Task: estimate the transition-state theory on r2SCAN+rVV10 result for the reaction O-H* + HfCl4 → O-HfCl3* + HCl at a full inhibitor layer of phenylphosphonic acid (bound by PhPO3H2 + OH* → PC6H5O3* + H* + H2O; 3.3 per nm²), less one molecule per cell, on a-HfO₂ with a surface OH coverage of 6.7 per nm² (in-plane cell area 1.19 nm², pressure of the gas 10 Pa) (remark: not checked against measurements; from a constrained structure, not a true saddle; one patch of a glass that a learned potential made; the true top may be higher; with estimated vibrations).
Answer: log10 of the net rate per site in s⁻¹ at 150 °C, ignoring competing reactions -1.1, log10 of the net rate per site in s⁻¹ at 250 °C, ignoring competing reactions 1.5 and log10 of the net rate per site in s⁻¹ at 350 °C, ignoring competing reactions 1.7

Task: estimate the transition-state theory on rev-vdW-DF2//r2SCAN+rVV10 result for the reaction O-H* + Ru(EtCp)2 → O-Ru(EtCp)* + EtCpH (Ru(EtCp)2 = bis(ethylcyclopentadienyl)ruthenium) at a full inhibitor layer of (3-aminopropyl)triethoxysilane (bound by APTES + H* → SiC7H18NO2* + C2H6O; 1.4 per nm²), less one molecule per cell, on amorphous SiO2 with 4.1 OH per nm² (1.45 nm² cell, gas at 10 Pa) (remark: not checked against measurements; one patch of a glass that a learned potential made; the slab has a lower form; with estimated vibrations).
Answer: log10 of the net rate per site in s⁻¹ at 150 °C, ignoring competing reactions -19.3 and log10 of the net rate per site in s⁻¹ at 250 °C, ignoring competing reactions -16.3

Q: What does transition-state theory on optB88-vdW//r2SCAN+rVV10 give for the reaction [C4H9S]* + Ru(EtCp)2 → EtCp* + [C4H9S]Ru(EtCp) (Ru(EtCp)2 = bis(ethylcyclopentadienyl)ruthenium) at a full inhibitor layer of butanethiol (bound by BuSH → C4H9S* + ½ H2; 6.1 per nm²), less one molecule per cell, on clean W(110) surface (in-plane cell area 1.48 nm², pressure of the gas 10 Pa) (remark: not checked against measurements; from a constrained structure, not a true saddle; the final products' energy is unknown; the reference layer relaxed to a lower form; with estimated vibrations)?
A: The log10 of the net rate per site in s⁻¹ at 150 °C, ignoring competing reactions is -64.4, the log10 of the net rate per site in s⁻¹ at 250 °C, ignoring competing reactions is -52.4 and the log10 of the net rate per site in s⁻¹ at 350 °C, ignoring competing reactions is -44.3.

Task: estimate the transition-state theory on rev-vdW-DF2//r2SCAN+rVV10 result for the reaction Ru(tmm)(CO)3 → Ru(tmm)(CO)2* + CO* (Ru(tmm)(CO)3 = tricarbonyl(trimethylenemethane)ruthenium) at a full inhibitor layer of phenol (bound by phenol → C6H5O* + ½ H2; 2.5 per nm²) on clean Ru(0001) surface (in-plane cell area 1.57 nm², pressure of the gas 10 Pa) (remark: not checked against measurements; from a constrained structure, not a true saddle; the inhibitors move aside, over an unknown barrier; the product can fall back, so it assumes a further step that takes 1 s; the top may be a constrained point on the way into the layer; with estimated vibrations).
Answer: log10 of the net rate per site in s⁻¹ at 150 °C, ignoring competing reactions -14.8, log10 of the net rate per site in s⁻¹ at 250 °C, ignoring competing reactions -13.9 and log10 of the net rate per site in s⁻¹ at 350 °C, ignoring competing reactions -13.9